We ran GGA-PBEsol on the Mo-Ru compound MoRu (space group P-6m2, No. 187) (-3.6% biaxial (0001) strain at constant perpendicular cell length) and found that its mean density of states in a window of roughly ±0.2 eV centred on E_F is 0.763 states/eV per atom, its mean magnitude of the group velocity on the Fermi surface is 6.030 10⁵ m/s, its energy difference ΔE with respect to the unstrained lattice is 96.53 meV/atom and its average in-plane stress (tensile positive) is -32.52 GPa.

When half-Heusler IrMnSb (space group F-43m, No. 216) ([001] axis strained uniaxially by -1.2%) is calculated with GGA-PBEsol, the mean density of states in a window of roughly ±0.2 eV centred on E_F is 0.428 states/eV per atom, the mean magnitude of the group velocity on the Fermi surface is 4.287 10⁵ m/s, the DOS spin polarization near E_F is 67.75 %, the maximum site-projected spin moment is 3.197 μ_B, the energy difference ΔE with respect to the unstrained lattice is 0.929 meV/atom and the longitudinal stress in uniaxial tension (+) or compression (−) is -1.329 GPa.

We ran GGA-PBE on CsCl-type HfOs and found that its mean density of states in a window of roughly ±0.2 eV centred on E_F is 0.171 states/eV per atom.

We ran GGA-PBEsol on Pr2ZnO4 (space group I4/mmm) and found that its mean density of states in a window of roughly ±0.2 eV centred on E_F is 1.853 states/eV per atom, its DOS spin polarization near E_F is 98.18 % and its maximum site-projected spin moment is 1.820 μ_B.

We ran RPBE on the molybdenum tantalum nitride Mo2TaN3 (space group P-3m1, No. 164) (at p = 1.5 GPa) and found that its mean density of states in a window of roughly ±0.2 eV centred on E_F is 0.553 states/eV per atom.

We ran revTPSS on SrFeCO2 (space group P4/mmm, No. 123) (-4.5% axial strain along [001] at fixed cross-section) and found that its mean density of states in a window of roughly ±0.2 eV centred on E_F is 0.323 states/eV per atom, its DOS spin polarization near E_F is -6.52 % and its maximum site-projected spin moment is 1.848 μ_B.

We ran GGA-PBEsol on a two-dimensional crystal of Zr2SSe3 (keeping the Mo2SSe3 lattice) (remark: doubtful) and found that its mean density of states in a window of roughly ±0.2 eV centred on E_F is 0.671 states/eV per atom.

We ran GGA-PBEsol on NbNi3 (space group I4/mmm) (at 6 GPa) and found that its mean density of states in a window of roughly ±0.2 eV centred on E_F is 0.403 states/eV per atom and its mean magnitude of the group velocity on the Fermi surface is 4.153 10⁵ m/s.

When Sn2Ge5C (space group P3m1, No. 156) is calculated with TPSS, the mean density of states in a window of roughly ±0.2 eV centred on E_F is 0.280 states/eV per atom.

We ran GGA-PBEsol on the Ba-Ag-In compound Ba6AgIn (space group P-6m2, No. 187) (at p = 1 GPa) and found that its mean density of states in a window of roughly ±0.2 eV centred on E_F is 1.362 states/eV per atom.

When NiSb2 (space group Pnnm) is calculated with vdW-DF-C09, the mean density of states in a window of roughly ±0.2 eV centred on E_F is 0.423 states/eV per atom.

When TaNb3P4 (space group Pm) (+1% uniaxial strain along [001]) is calculated with r2SCAN meta-GGA, the mean density of states in a window of roughly ±0.2 eV centred on E_F is 0.643 states/eV per atom.

When the lanthanum manganese aluminum oxide La2MnAlO6 (space group R-3, No. 148) is calculated with GGA-PBEsol, the mean density of states in a window of roughly ±0.2 eV centred on E_F is 0.299 states/eV per atom, the DOS spin polarization near E_F is 100 % and the maximum site-projected spin moment is 3.812 μ_B.

We ran GGA-PBEsol on CdIn2GeO6 (space group P-6m2, No. 187) (at p = 10 GPa) and found that its mean density of states in a window of roughly ±0.2 eV centred on E_F is 0.086 states/eV per atom.

We ran r2SCAN meta-GGA on the Mg-Pt-Ga compound Mg2PtGa (space group F-43m, No. 216) (keeping the Li2PtGa lattice) and found that its mean density of states in a window of roughly ±0.2 eV centred on E_F is 0.228 states/eV per atom and its mean magnitude of the group velocity on the Fermi surface is 10.62 10⁵ m/s.

We ran GGA-PBEsol on the palladium nickel tin silicide PdNi3Sn2Si2 (space group Pm, No. 6) (-1.5% biaxial (001) strain at constant perpendicular cell length) and found that its mean density of states in a window of roughly ±0.2 eV centred on E_F is 0.428 states/eV per atom, its energy difference ΔE with respect to the unstrained lattice is 7.097 meV/atom and its average in-plane stress (tensile positive) is -5.114 GPa.